Computed values

According to r2SCAN, rhombohedral Sr4In2Ga [R-3m] has a partial DOS of Sr 4d states at E_F per eV and Sr atom of 0.32, a partial DOS of In 5s states at E_F per eV and In atom of 0.006, a partial DOS of In 5p states at E_F per eV and In atom of 0.85, a partial DOS of Ga 4s states at E_F per eV and Ga atom of 0.042 and a partial DOS of Ga 4p states at E_F per eV and Ga atom of 0.12. According to r2SCAN, rhombohedral RuPt2Al4 [R-3m] has a partial DOS of Ru 4d states at E_F per eV and Ru atom of 0.53, a partial DOS of Pt 5d states at E_F per eV and Pt atom of 0.12 and a partial DOS of Al 3p states at E_F per eV and Al atom of 0.17. According to r2SCAN, tetragonal La6SnSb [P4/mmm] has a partial DOS of La 5d states at E_F per eV and La atom of 1.35, a partial DOS of La 4f states at E_F per eV and La atom of 0.15, a partial DOS of Sn 5s states at E_F per eV and Sn atom of 0.012, a partial DOS of Sn 5p states at E_F per eV and Sn atom of 0.28, a partial DOS of Sb 5s states at E_F per eV and Sb atom of 0.012 and a partial DOS of Sb 5p states at E_F per eV and Sb atom of 0.20. According to r²SCAN+rVV10, In4Sb3P [Pmm2] has a partial DOS of In 5s states at E_F per eV and In atom of 0.00, a partial DOS of In 5p states at E_F per eV and In atom of 0.00, a partial DOS of Sb 5s states at E_F per eV and Sb atom of 0.00, a partial DOS of Sb 5p states at E_F per eV and Sb atom of 0.003 and a partial DOS of P 3p states at E_F per eV and P atom of 0.001. At the r2SCAN level, monoclinic Au7Zn2Al [C2/c] shows a partial DOS of Au 5d states at E_F per eV and Au atom of 0.076, a partial DOS of Zn 3d states at E_F per eV and Zn atom of 0.006 and a partial DOS of Al 3p states at E_F per eV and Al atom of 0.42. According to r2SCAN, La2Zn3Ga4Sn [P-4m2] has a partial DOS of La 5d states at E_F per eV and La atom of 0.30, a partial DOS of La 4f states at E_F per eV and La atom of 0.10, a partial DOS of Zn 3d states at E_F per eV and Zn atom of 0.010, a partial DOS of Ga 4s states at E_F per eV and Ga atom of 0.026, a partial DOS of Ga 4p states at E_F per eV and Ga atom of 0.23 and a partial DOS of Sn 5s states at E_F per eV and Sn atom of 0.060. At the r2SCAN level, La2Zn4InSi3 [P-4m2] shows a partial DOS of La 5d states at E_F per eV and La atom of 0.53, a partial DOS of La 4f states at E_F per eV and La atom of 0.13, a partial DOS of Zn 3d states at E_F per eV and Zn atom of 0.008, a partial DOS of In 5s states at E_F per eV and In atom of 0.038, a partial DOS of In 5p states at E_F per eV and In atom of 0.24 and a partial DOS of Si 3p states at E_F per eV and Si atom of 0.14. According to r2SCAN, monoclinic MnNi4Sn [C2/m] has a partial DOS of Mn 3d states at E_F per eV and Mn atom of 0.28, a partial DOS of Ni 3d states at E_F per eV and Ni atom of 0.52, a partial DOS of Sn 5s states at E_F per eV and Sn atom of 0.047 and a partial DOS of Sn 5p states at E_F per eV and Sn atom of 0.24.